formula, case, functional, remark, electric quadrupole coupling constant C_Q of the O-17 nucleus [MHz], electric field gradient asymmetry parameter
"InGaZnO4 (amorphous, low density, 5.24 g/cm³)", "O atom (bonded to 2 Ga and 1 Zn; 3.08 Å from the defect) at an O vacancy holding one H (charge -1; as H on metal; the missing O was bonded to 2 In and 2 Zn; nearest metals In at 1.7 Å, Zn at 1.8 Å, In at 2.1 Å, Zn at 2.3 Å and Ga at 3.4 Å)", DFT (r2SCAN), "such values missed their lab check; a learned potential made the glass; it may ionize in a larger cell; metals trap two of the electrons, and in HSE06 such forms are almost never as stable as charge +1", 5.23, 0.83